Computed values

compound  space group  system  functional  remark  net magnetization [μ_B/atom]
Ni$_2$Pt$_5$Co$_2$Fe (110)  P4/mmm  7.6 Å slab  GGA-PBEsol  -  0.98
Sn$_2$CoFe  P4/mmm  -  GGA-PBEsol  -  0.34
NiYb$_2$BaO$_5$  -  slab cut parallel to the (100) plane, ~7 Å thick  HSE  doubtful: the run may have ended in a false, metastable or unconverged electronic or spin state; 4f moments left out  0.11
MoSnO$_4$  I4$_1$md  -  r²SCAN  not the ground state  0.33
PdGdKO$_3$ (100)  C2/m  12.5 Å slab  HSEsol  -  1.17
Fe3CoNi  R3m  -  r²SCAN  not the ground state  2.10
VRb$_2$Se$_5$  C2  -  r2SCAN+rVV10  not the ground state  0.12
Pd4Ni5  I4/mmm  (110) surface, 11.0 Å film  r²SCAN  -  0.62
Al$_5$CuPtCo (110)  P4mm  8.0 Å slab  HSE  -  0.14
Ce$_2$Na$_3$C$_4$O$_{12}$F  P6$_3$/mmc  -  HISS  -  0.09
HfVAu4  P4/mmm  (110) surface, 7.4 Å film  GGA-PBEsol  -  0.31
Co2Cu5  C2/m  (100) surface, 8.2 Å film  HSE  -  0.58
Sc4CoCu3  P4/mmm  (110) surface, 11.2 Å film  r²SCAN  -  0.07
paramontroseite VO$_2$ (100)  Pnma  9.3 Å slab  WC  -  0.33
rutile CrO2  P42/mnm  (100) surface, 4.4 Å film  r²SCAN  -  0.67
RhWO5  Pmma  -  GGA-PBEsol  -  0.04
VRbBr$_3$  -  slab cut parallel to the (10-10) plane, ≈13 Å thick, Rb → K substitution at the outermost Rb sites  HSE  -  0.60
orthorhombic AlGdO$_3$ (100)  -  8.0 Å slab  EV93  -  1.40
CoNiCu3  Cm  -  r2SCAN+rVV10  -  0.42
Ta$_2$Cr$_2$C$_3$ (001)  C2/m  9.7 Å slab  HISS  -  0.67
Zn$_6$Ni$_5$Mn  Immm  -  GGA-PBEsol  -  0.27
Pt$_3$Mn (0001)  P6$_3$/mmc  9.0 Å slab  HSEsol  -  1.32
GdZnAsO  P4/nmm  (100) surface, 3.9 Å film  HSE  -  1.75
MnZrP (010)  Pnma  3.6 Å slab  r²SCAN  -  1.01
Pt$_2$Co (001)  I4$_1$/amd  17.2 Å slab  r2SCAN+rVV10  -  0.95
CrGeO4  I41md  (110) surface, 6.6 Å film  r2SCAN+rVV10  -  0.33
Ga$_4$Ag$_2$VZr  P4mm  -  r2SCAN+D3(BJ)-ATM  -  0.26
IrLi$_4$O$_4$ (101)  I4/m  9.8 Å slab  r2SCAN+D3(BJ)-ATM  not the ground state  0.33
PdRhFe (100)  P4/nmm  5.4 Å slab  r²SCAN  -  1.51
PuSrO$_4$ (11-20)  R-3m  5.8 Å slab  HSE  -  0.33
VGeO4  I41md  (110) surface, 8.9 Å film  LDA+U  -  0.17
ZnNi$_4$O$_5$  -  slab cut parallel to the (001) plane, approx. thickness: 7 Å, orientation: {110} (parent cubic basis)  PBEsol+U  not the ground state  0.80